Simulation summary

[PBEsol ΔSCF on HSE06 geometries] SiO₂ on a 4H-SiC(11̄00) substrate, O atom (bonded to 2 Si at 1.61 to 1.62 Å with an angle of 146°; 5.2 Å from the defect's centre; 6.0 Å into the amorphous SiO2 from the other interface) at an O vacancy (charge 0; 4.6 Å into the amorphous SiO2 from the interface) in a stack (remark: atoms' shifts narrowly missed their lab check; one small model of the interface): core-level O 1s binding-energy shift (relative to the mean line inside the amorphous SiO2 without the defect) = 0.01 eV, initial-state part of the O 1s shift (relative to the mean line inside the amorphous SiO2 without the defect) = -0.08 eV, final-state (screening) part of the O 1s shift (relative to the mean line inside the amorphous SiO2 without the defect) = 0.09 eV
[PBEsol ΔSCF on HSE06 geometries] amorphous SiO2 on β-Ga2O3(-201), O atom (bonded to 1 Si at 1.59 Å and 1 Ga at 1.81 Å with an angle of 137°; 3.1 Å from the defect's centre; 1.1 Å into the amorphous SiO2 from the interface) at interstitial H (charge -1; 1.1 Å into the β-Ga2O3 from the interface) in a stack (remark: atoms' shifts narrowly missed their lab check; one small model of the interface; includes a wider rearrangement of the stack; a lower structure may be missing; includes this model's interface dipole): core-level O 1s binding-energy shift (relative to the mean line inside the β-Ga2O3 without the defect) = -0.55 eV, initial-state part of the O 1s shift (relative to the mean line inside the β-Ga2O3 without the defect) = -1.32 eV, final-state (screening) part of the O 1s shift (relative to the mean line inside the β-Ga2O3 without the defect) = 0.77 eV
[r2SCAN ΔSCF on HSE06 geometries] Al₂O₃/Al₀.₂₅Ga₀.₇₅N(0001), O atom (bonded to 2 Al at 1.76 to 1.79 Å and 1 Ga at 2.06 Å; 2.5 Å from the defect's centre; 1.1 Å into the amorphous Al2O3 from the interface at the Ga face (0001) of Al0.25Ga0.75N) at an O vacancy (charge +2; 3.0 Å into the amorphous Al2O3 from the interface at the Ga face (0001) of Al0.25Ga0.75N) in a stack (remark: atoms' shifts narrowly missed their lab check; one small model of the interface; the glass has partly ordered): core-level O 1s binding-energy shift (relative to the mean line inside the amorphous Al2O3 without the defect) = 0.91 eV
[PBEsol ΔSCF on r2SCAN+rVV10 geometries] hydroxylated h-La₂O₃(0001) with 10.0 OH nm⁻², surface O atom (bonded to H and 2 La; accepting an H bond from N; 0.1 Å above the adsorbate-free surface's top heavy atom) beside intact adsorbed aniline, 0.83 nm⁻² coverage (remark: its lab check passed, but had no case like this; one of several forms of this termination; the surface is metastable, as it has a lower form; the substrate's O line converged slowly; a bond of the surface opens; a little less sure, as it converged slowly): core-level O 1s binding-energy shift (relative to the substrate's own line) = 2.23 eV
[r2SCAN ΔSCF on r2SCAN+rVV10 geometries] fluorinated (001) surface of monoclinic HfO₂ with a bridging F coverage of 7.6 nm⁻², O atom (bonded to H and O, and to Hf of the surface; donating an H bond to F, donating an H bond to O; one of 2 alike) of intact adsorbed H2O2, 0.95 nm⁻² coverage (remark: not checked against measurements; one of several forms of this termination; the surface is metastable, as it has a lower form; less sure, as electrons probably drifted into a level that the hole pulls down): core-level O 1s binding-energy shift (relative to O bonded to H and O in gaseous H2O2) = -0.52 eV, final-state (screening) part of the O 1s shift (relative to O bonded to H and O in gaseous H2O2) = -2.24 eV
[LAK ΔSCF on r2SCAN geometries] amorphous In-Ga-Zn oxide (In:Ga:Zn = 3:1:2), O atom (neighbours Ga at 1.85 Å (which has 4 O), Zn at 1.92 Å (3 O), In at 2.05 Å (5 O), Zn at 2.49 Å (6 O); 2.87 Å from the defect) at an O vacancy holding one H (charge +1; as H on metal; the missing O was bonded to 1 In and 2 Zn; nearest metals Zn at 1.9 Å, Zn at 2.0 Å, In at 2.1 Å, In at 3.3 Å and Ga at 3.4 Å) (remark: not checked against measurements; a learned potential made the glass; without the cell's charged background, about 0.2 eV higher per unit of positive charge): core-level O 1s binding-energy shift (relative to its element's mean in the defect-free film) = 0.59 eV
[LAK ΔSCF on r2SCAN geometries] amorphous mixed oxide of indium, gallium and zinc in the atomic proportions 2:3:1, O atom (neighbours Zn at 1.97 Å (which has 5 O), Ga at 1.98 Å (5 O), In at 2.24 Å (5 O), In at 2.41 Å (5 O)), non-defective cell, melt-quench realization 4 (remark: not checked against measurements; a learned potential made the glass): core-level O 1s binding-energy shift (relative to its element's mean in the defect-free film) = -0.62 eV
[LAK ΔSCF on r2SCAN geometries] amorphous In-Ga oxide (In:Ga = 3:1), O atom (neighbours Ga at 1.89 Å (which has 4 O), Ga at 1.93 Å (4 O), In at 2.30 Å (6 O), In at 2.32 Å (5 O)), defect-free, quenched sample 6 (remark: not checked against measurements; a learned potential made the glass): core-level O 1s binding-energy shift (relative to its element's mean in the defect-free film) = 1.02 eV
[PBEsol ΔSCF on r2SCAN geometries] Ti₃AlC(001)/amorphous HfO₂/Ti₃AlC(001), O atom (bonded to 1 Ti at 1.95 Å and 3 Hf at 2.03 to 2.70 Å; 2.8 Å from the defect's centre; 1.9 Å into the amorphous HfO2 from the electrode's outer plane) at interstitial N (0.3 Å outside the electrode's outer plane) in a stack (remark: atoms' shifts narrowly missed their lab check; one small model of the interface; the stack's own moments are left out; the shift's zero is unsure by a few tenths of an eV): core-level O 1s binding-energy shift (relative to the mean line 3 to 5.5 Å from the metal in the amorphous HfO2 without the defect) = -0.21 eV, initial-state part of the O 1s shift (relative to the mean line 3 to 5.5 Å from the metal in the amorphous HfO2 without the defect) = -0.05 eV, final-state (screening) part of the O 1s shift (relative to the mean line 3 to 5.5 Å from the metal in the amorphous HfO2 without the defect) = -0.16 eV
[HSE06 ΔSCF on r2SCAN geometries] amorphous mixed oxide of indium, gallium and zinc in the atomic proportions 4:1:1, O atom (of a hydroxyl; neighbours In at 2.14 Å (which has 5 O), Zn at 2.21 Å (4 O), In at 2.27 Å (6 O); H at 0.984 Å; 0.98 Å from the defect) at interstitial H (charge -1; as a hydroxyl; nearest metals In at 2.4 Å, Ga at 2.5 Å, In at 2.5 Å, In at 2.6 Å and Zn at 2.7 Å) (remark: a learned potential made the glass; it may ionize in a larger cell; metals trap two of the electrons, and in HSE06 such forms are almost never as stable as charge +1; includes a lasting rearrangement of the glass; without the cell's charged background, about 0.2 eV higher per unit of positive charge): core-level O 1s binding-energy shift (relative to its element's mean in the defect-free film) = 1.94 eV
[r2SCAN ΔSCF] amorphous mixed oxide of indium, gallium and zinc in the atomic proportions 2:1:1, random atom, free of defects (remark: not checked against measurements; a learned potential made the glass): core-level O 1s binding-energy shift (relative to its element's mean in the defect-free film, mean over the 5 sites where it's bonded to 1 In, 1 Ga and 1 Zn) = -0.08 eV, core-level Zn 2p binding-energy shift (relative to its element's mean in the defect-free film, mean over 16 sites) = -0.16 eV, core-level Zn 2p binding-energy shift (relative to its element's mean in the defect-free film, lowest of 16 sites) = -0.57 eV, core-level Zn 2p binding-energy shift (relative to its element's mean in the defect-free film, highest of 16 sites) = 0.45 eV, scatter (1σ) of the core-level Zn 2p binding-energy shift (over 16 sites) = 0.29 eV
[LAK ΔSCF on r2SCAN geometries] a-Ga-Zn-O (cation ratio Ga:Zn = 1:5), O atom (of those within 4 Å) whose 1s level changes most at an O vacancy holding two H (charge 0) (remark: not checked against measurements; a learned potential made the glass; most sites include a lasting rearrangement of the glass): core-level O 1s binding-energy shift (relative to its element's mean in the defect-free film, mean over 8 sites) = -0.34 eV, core-level O 1s binding-energy shift (relative to its element's mean in the defect-free film, lowest of 8 sites) = -0.95 eV, core-level O 1s binding-energy shift (relative to its element's mean in the defect-free film, highest of 8 sites) = 0.61 eV, scatter (1σ) of the core-level O 1s binding-energy shift (over 8 sites) = 0.55 eV, core-level O 1s binding-energy shift (relative to its element's mean in the defect-free film, mean over the 3 sites where it's bonded to 1 Ga and 2 Zn) = -0.36 eV, core-level O 1s binding-energy shift (relative to its element's mean in the defect-free film, mean over the 3 sites where it's bonded to 3 Zn) = -0.75 eV
[r2SCAN ΔSCF] W(110)/amorphous SiO₂/W(110) with an excess of 1.8 O atoms nm⁻², O atom (bonded to 1 Si at 1.64 Å and 2 W at 2.07 to 2.20 Å; 2.5 Å from the defect's centre; 1.6 Å into the amorphous SiO2 from the electrode's outer plane) at a W vacancy (in the electrode's outer plane) in a stack (remark: atoms' shifts narrowly missed their lab check; one small model of the interface; the stack has a lower, rebuilt form; the shift's zero is unsure by a few tenths of an eV): core-level O 1s binding-energy shift (relative to the mean line 3 to 5.5 Å from the metal in the amorphous SiO2 without the defect) = -1.18 eV
[PBEsol ΔSCF on HSE06+D3(BJ) geometries] a-HfO₂-coated WS₂ monolayer, O atom (bonded to 3 Hf at 2.04 to 2.51 Å; 1.9 Å from the defect's centre; 2.8 Å into the amorphous HfO2 from the interface) at an O vacancy (charge +2; 2.1 Å into the amorphous HfO2 from the interface) in a stack (remark: atoms' shifts narrowly missed their lab check; one small model of the interface; includes a wider rearrangement of the stack): core-level O 1s binding-energy shift (relative to the same atom without the defect) = 0.44 eV, initial-state part of the O 1s shift (relative to the same atom without the defect) = 0.56 eV, final-state (screening) part of the O 1s shift (relative to the same atom without the defect) = -0.12 eV
[r2SCAN ΔSCF] amorphous In-Ga oxide (In:Ga = 1:5), O atom (neighbours Ga at 1.84 Å (which has 4 O), Ga at 1.89 Å (4 O), Ga at 2.24 Å (5 O); 3.41 Å from the defect) at an O vacancy holding one H (charge +1; as H on metal; the missing O was bonded to 3 Ga; nearest metals Ga at 1.8 Å, Ga at 2.0 Å, Ga at 2.1 Å, Ga at 3.1 Å and Ga at 3.6 Å) (remark: not checked against measurements; a learned potential made the glass; without the cell's charged background, about 0.2 eV higher per unit of positive charge): core-level O 1s binding-energy shift (relative to its element's mean in the defect-free film) = 0.16 eV
[HSE06 ΔSCF] SiO₂/Si(111) interface, O atom (bonded to 2 Si at 1.60 Å with an angle of 134°; 3.0 Å from the defect's centre; 5.2 Å into the amorphous SiO2 from the other interface) at interstitial H (charge -1; 6.0 Å into the amorphous SiO2 from the interface) in a stack (remark: atoms' shifts narrowly missed their lab check; one small model of the interface): core-level O 1s binding-energy shift (relative to the mean line inside the amorphous SiO2 without the defect) = -0.84 eV
[LAK ΔSCF on r2SCAN geometries] a-In-Zn-O (cation ratio In:Zn = 1:5), O atom (neighbours Zn at 1.96 Å (which has 4 O), Zn at 1.96 Å (4 O), Zn at 2.00 Å (4 O), Zn at 2.08 Å (5 O)), non-defective cell, melt-quench realization 5 (remark: not checked against measurements; a learned potential made the glass): core-level O 1s binding-energy shift (relative to its element's mean in the defect-free film) = -0.13 eV
[PBEsol ΔSCF on r2SCAN geometries] TiN(001)/amorphous Al₂O₃/TiN(001) with an excess of 5.2 O atoms nm⁻², added O atom (bonded to 1 Al at 1.70 Å and 1 Ti at 1.75 Å with an angle of 119°; 1.7 Å into the amorphous Al2O3 from the electrode's outer plane) at interstitial O (1.7 Å into the amorphous Al2O3 from the electrode's outer plane) in a stack (remark: atoms' shifts narrowly missed their lab check; one small model of the interface; the stack has a lower, rebuilt form; includes a wider rearrangement of the stack; atoms move off their sites; the shift's zero is unsure by a few tenths of an eV): core-level O 1s binding-energy shift (relative to the mean line 3 to 5.5 Å from the metal in the amorphous Al2O3 without the defect) = -1.07 eV, initial-state part of the O 1s shift (relative to the mean line 3 to 5.5 Å from the metal in the amorphous Al2O3 without the defect) = 0.04 eV, final-state (screening) part of the O 1s shift (relative to the mean line 3 to 5.5 Å from the metal in the amorphous Al2O3 without the defect) = -1.11 eV
[HSE06 ΔSCF] Al₂O₃/GaN(0001), O atom (bonded to 3 Al at 1.79 to 1.85 Å; 2.5 Å from the defect's centre; 1.0 Å into the amorphous Al2O3 from the interface at the N face (000-1) of GaN) at an N vacancy (charge +3; 0.9 Å into the GaN from the interface at the N face (000-1) of GaN) in a stack (remark: atoms' shifts narrowly missed their lab check; one small model of the interface; the glass has partly ordered): core-level O 1s binding-energy shift (relative to the same atom without the defect) = 1.70 eV
[r2SCAN ΔSCF] cubic scandium oxide [Ia3̄, no. 206], vacancy–hydrogen defect pair (V_Sc–Hᵢ), charge 0, on the Sc site with 6 O at 2.08 to 2.16 Å, atom: O with 3 Sc at 2.01 to 2.04 Å, 2.4 Å from the defect (remark: such values missed their lab check): core-level O 1s binding-energy shift (relative to the perfect crystal) = -0.72 eV, initial-state part of the O 1s shift (relative to the perfect crystal) = -0.67 eV, final-state (screening) part of the O 1s shift (relative to the perfect crystal) = -0.05 eV
[r2SCAN ΔSCF] amorphous In-Zn oxide (In:Zn = 1:1), O atom (of a hydroxyl; neighbours Zn at 2.01 Å (which has 4 O), Zn at 2.07 Å (5 O), In at 2.48 Å (5 O); H at 0.978 Å; 0.98 Å from the defect) at interstitial H (charge -1; as a hydroxyl; nearest metals Zn at 2.4 Å, Zn at 2.5 Å, Zn at 2.8 Å, Zn at 2.8 Å and Zn at 2.8 Å) (remark: a learned potential made the glass; it may ionize in a larger cell; metals trap two of the electrons, and in HSE06 such forms are almost never as stable as charge +1; without the cell's charged background, about 0.2 eV higher per unit of positive charge): core-level O 1s binding-energy shift (relative to its element's mean in the defect-free film) = 1.11 eV
[r2SCAN ΔSCF on HSE06 geometries] HfSiO₄/Si(001) interface, O atom (bonded to 1 Si at 1.69 Å and 2 Hf at 2.13 to 2.19 Å; 5.4 Å from the defect's centre; 3.1 Å into the amorphous HfSiO4 from the interface) at an O vacancy (charge 0; 2.8 Å into the amorphous HfSiO4 from the interface) in a stack (remark: atoms' shifts narrowly missed their lab check; one small model of the interface; includes a wider rearrangement of the stack; atoms move off their sites): core-level O 1s binding-energy shift (relative to the same atom without the defect) = 1.09 eV
[r2SCAN ΔSCF on r2SCAN+rVV10 geometries] a-Al₂O₃ (7.2 F/nm²), O atom (bonded to Ru, and to Al of the surface) of intact adsorbed RuO4, 0.90 nm⁻² coverage (remark: not checked against measurements; one small patch, and a learned potential made the glass; the surface is metastable, as it has a lower form; less sure, as electrons probably drifted into a level that the hole pulls down): core-level O 1s binding-energy shift (relative to O bonded to Ru in gaseous RuO4) = -0.24 eV, final-state (screening) part of the O 1s shift (relative to O bonded to Ru in gaseous RuO4) = -1.43 eV
[PBEsol ΔSCF on HSE06 geometries] HfO₂/Si(001) interface, O atom (bonded to 1 B at 1.36 Å and 1 Si at 1.70 Å with an angle of 135°; bonded to the added B; 0.2 Å into the Si from the interface) at a Si dangling bond (backed by two Si and one O) with B in place of the Si (charge 0; 0.9 Å into the Si from the interface) in a stack (remark: atoms' shifts narrowly missed their lab check; one small model of the interface): core-level O 1s binding-energy shift (relative to the same atom without the defect) = 0.35 eV, initial-state part of the O 1s shift (relative to the same atom without the defect) = 0.45 eV, final-state (screening) part of the O 1s shift (relative to the same atom without the defect) = -0.10 eV
[r2SCAN ΔSCF] amorphous Ga2O3, O atom (of a hydroxyl; neighbours Ga at 1.91 Å (which has 3 O), Ga at 2.00 Å (5 O); H at 0.963 Å; 0.96 Å from the defect) at interstitial H (charge -1; as a hydroxyl; nearest metals Ga at 2.5 Å, Ga at 2.6 Å, Ga at 3.1 Å, Ga at 3.1 Å and Ga at 3.2 Å) (remark: a learned potential made the glass; metals trap two of the electrons; includes a lasting rearrangement of the glass; without the cell's charged background, about 0.2 eV higher per unit of positive charge): core-level O 1s binding-energy shift (relative to its element's mean in the defect-free film) = 0.39 eV
[r2SCAN ΔSCF on HSE06 geometries] amorphous Al2O3 on amorphous InGaZnO4, O atom (bonded to 3 Al at 1.80 to 1.98 Å; 4.7 Å from the defect's centre; 1.2 Å into the amorphous Al2O3 from the interface) at an O vacancy (charge +2; 2.0 Å into the amorphous Al2O3 from the interface) in a stack (remark: atoms' shifts narrowly missed their lab check; one small model of the interface; includes a wider rearrangement of the stack; not converged with the cell's size): core-level O 1s binding-energy shift (relative to the mean line inside the amorphous Al2O3 without the defect) = 0.72 eV
[PBEsol ΔSCF on HSE06 geometries] SiO₂ on polar GaN surfaces, O atom (bonded to 2 Si at 1.60 to 1.64 Å with an angle of 157°; 2.2 Å from the defect's centre; 3.1 Å into the amorphous SiO2 from the interface at the Ga face (0001) of GaN) at an O vacancy (charge 0; 2.5 Å into the amorphous SiO2 from the interface at the Ga face (0001) of GaN) in a stack (remark: atoms' shifts narrowly missed their lab check; one small model of the interface): core-level O 1s binding-energy shift (relative to the mean line inside the amorphous SiO2 without the defect) = -0.39 eV, initial-state part of the O 1s shift (relative to the mean line inside the amorphous SiO2 without the defect) = 0.01 eV, final-state (screening) part of the O 1s shift (relative to the mean line inside the amorphous SiO2 without the defect) = -0.40 eV
[HSE06 ΔSCF on r2SCAN geometries] amorphous In-Ga-Zn oxide (In:Ga:Zn = 1:2:1), O atom (neighbours Ga at 1.94 Å (which has 5 O), Ga at 1.98 Å (5 O), Zn at 1.99 Å (4 O), Zn at 2.48 Å (4 O); 2.53 Å from the defect) at an O vacancy (charge 0; the missing O was bonded to 1 In and 2 Zn; nearest metals Zn at 1.6 Å, In at 1.6 Å, Zn at 1.9 Å, Ga at 3.4 Å and Ga at 3.6 Å) (remark: not checked against measurements; a learned potential made the glass): core-level O 1s binding-energy shift (relative to its element's mean in the defect-free film) = -0.26 eV
[HSE06 ΔSCF on r2SCAN+rVV10 geometries] SiO₂(101) (α-cristobalite, single SiOH: 4.9 nm⁻²), O atom (in C10H10O3Y; bonded to 2 O) of the adsorbed product of the step O-Y(C5H5)2* + O3 → O-Y(C5H5)(C5H5O3)* (earlier: YCp3 binds at O-H and loses Cp as CpH), 0.61 nm⁻² coverage (remark: not checked against measurements; the product may have lower forms; less sure, as electrons probably drifted into a level that the hole pulls down): core-level O 1s binding-energy shift (relative to O bonded to 2 O in gaseous O3) = -7.39 eV
[PBEsol ΔSCF on HSE06 geometries] HfO₂/SiO₂ gate stack on Si₀.₅Ge₀.₅(001) biaxially strained to Si, O atom (bonded to 2 Si at 1.65 to 1.66 Å with an angle of 139°; 2.6 Å from the defect's centre; 2.9 Å into the amorphous SiO2 from the Si0.5Ge0.5/SiO2 interface at the channel's upper face) at an O vacancy (charge 0; 2.3 Å into the amorphous SiO2 from the Si0.5Ge0.5/SiO2 interface at the channel's upper face) in a stack (remark: atoms' shifts narrowly missed their lab check; one small model of the interface; the alloy is an ordered stand-in): core-level O 1s binding-energy shift (relative to the mean line inside the amorphous SiO2 on the channel's upper face without the defect) = -0.40 eV, initial-state part of the O 1s shift (relative to the mean line inside the amorphous SiO2 on the channel's upper face without the defect) = -0.11 eV, final-state (screening) part of the O 1s shift (relative to the mean line inside the amorphous SiO2 on the channel's upper face without the defect) = -0.29 eV
[HSE06 ΔSCF on r2SCAN geometries] hafnon (hafnium silicate), aluminum–titanium defect pair (AlSi–TiHf), charge -1, atom: O with 1 Al at 1.75 Å, 1 Ti at 1.89 Å and 1 Hf at 2.27 Å, 1.7 Å from the defect (remark: such values missed their lab check): core-level O 1s binding-energy shift (relative to the perfect crystal) = -1.10 eV
[r2SCAN ΔSCF on HSE06 geometries] bilayer of a-ZrO₂ on top of a-SiO₂, O atom (bonded to 3 Zr at 1.97 to 2.60 Å; 1.5 Å from the defect's centre; 2.1 Å into the amorphous ZrO2 from the interface) at an O vacancy (charge 0; 2.8 Å into the amorphous ZrO2 from the interface) in a stack (remark: atoms' shifts narrowly missed their lab check; one small model of the interface; includes a wider rearrangement of the stack; atoms move off their sites): core-level O 1s binding-energy shift (relative to the same atom without the defect) = -0.52 eV